Ca₂PdPt₃Zn₄ (C222, No. 21) was studied in r²SCAN+SOC, where its density of states N(E) averaged over approximately EF ± 0.4 eV equals 0.283 states/eV per atom. Within HSE06, Zn substituting for Fe in YFeC (P42/mmc) (1 in 8) (remark: doubtful: the cell isn't fully relaxed) is found to have a density of states N(E) averaged over approximately EF ± 0.4 eV of 0.222 states/eV per atom, a spin polarization near the Fermi level of -3.60 %, a net spin magnetic moment per cell of 19.53 μB and a largest local magnetic moment (spin contribution) of 2.843 μB. Pd₂RhSn₃Y₃ (P6̄2m, No. 189) was studied in HSE06, where its calculated bandgap equals 0.0 eV. Within PBEsol, the (110) surface of TaIr (P4/mmm) (8.1 Å film) is found to have a γ_surf of 3.3 J/m^2. Within r2SCAN, the (112̄0) facet of CHf₂Sb (R3̄m, No. 166) (d_slab = 10.1 Å) is found to have an electron work function of 4.1 eV. CoNi₂Pt₃ (C2/m, No. 12) was studied in PBEsol, where its bulk elastic modulus equals 253 GPa. Within OFR2, a Hf_Ca center in CaIr₂NbTi (I4̄m2, No. 119) (1/5 substitution) is found to have a density of states N(E) averaged over approximately EF ± 0.4 eV of 0.656 states/eV per atom. Within HSE06, the (100) facet of ordered Hg₀.₅Zn₀.₅Se (Pna2₁, No. 33) (d_slab = 14.3 Å) is found to have a γ_surf of 0.2 J/m^2. The (001) facet of C₃Nb₂V₂ (C2/m, No. 12) (d_slab = 10.0 Å) was studied in r2SCAN, where its γ_surf equals 2.4 J/m^2. Experiment gives CdO3Sn (phase not stated) a bulk modulus of 185 GPa. Within PBEsol, CdO₃Sn (R3c, No. 161) is found to have a bulk elastic modulus of 164 GPa. ordered Ba₀.₇₅Sr₀.₂₅O₂ (Immm, No. 71) was studied in HSE06, where its average volume per atom equals 16 Å³/atom. Within r2SCAN, a neutral Va_O center in Ba₃Bi₄O₁₂ (Im3̄, No. 204) (38 atoms per supercell) is found to have a density of states N(E) averaged over approximately EF ± 0.4 eV of 0.080 states/eV per atom. The (010) facet of Al₂InP₃ (Cc, No. 9) (d_slab = 11.9 Å) was studied in r²SCAN+D4, where its E_vac − E_CBM equals 4.1 eV. The (0001) facet of Pt₃Sn (P6₃/mmc, No. 194) (d_slab = 4.6 Å) was studied in PBEsol, where its calculated bandgap equals 0.0 eV. The (112̄0) facet of AgAlCo₂ (P6̄m2, No. 187) (d_slab = 5.3 Å) was studied in r²SCAN+rVV10 (remark: doubtful: it includes the strain energy of another functional's geometry), where its γ_surf equals 1.7 J/m^2. Within r²SCANh, ordered AgIn₀.₅Ga₀.₅Se₀.₅Te₁.₅ (P1, No. 1) is found to have a calculated bandgap of 1.1 eV. A Se_Li center in Li₂O (Fm3̄m, No. 225) (1/16 substitution) was studied in r2SCAN, where its substitution energy equals 5.5 eV. Within PBEsol, TaSiP (P4/nmm) is found to have a formation energy of -0.7 eV per atom. GaIrRuV (F4̄3m, No. 216) was studied in r2SCAN, where its lattice constant a equals 6.020 angstrom, its calculated density equals 12.60 g/cm^3, its average nearest-neighbor distance equals 2.607 angstrom and its smallest interatomic separation equals 2.607 angstrom. Within PBEsol, an In_Sn center in O₄SnSr₂ (Cmce, No. 64) (1/4 substitution) is found to have a substitution energy of 2.6 eV. Within r2SCAN, ordered Al₁.₅Ga₀.₅SiO₅ (Cm, No. 8) is found to have a maximum zone-centre phonon frequency ω_max of the modelled cell of 985.5 1/cm and an Al₂SiO₅–Ga₂SiO₅ mixing energy (Cmcm endmembers as reference) of 5.134 meV per atom. Within PBEsol, a Hf_Mo center (8-fold site) in CoMo₃V₄ (P4/mmm, No. 123) (1/12 substitution) is found to have a lattice constant a of 3.021 angstrom, a unit-cell edge length c of 11.92 angstrom, a doped-site bond distance d_avg, averaged over the 8 nearest neighbours of 2.697 angstrom and a change in average atomic volume of 1.107 %. Within PBEsol, Ag₃PdSb₄Sr₂ (P4̄m2, No. 115) is found to have a density of states N(E) averaged over approximately EF ± 0.4 eV of 0.364 states/eV per atom. Within sX-LDA, the (100) facet of Mg₂Si (P4/nmm, No. 129) (d_slab = 10.3 Å) is found to have a density of states N(E) averaged over approximately EF ± 0.2 eV of 0.249 states/eV per atom.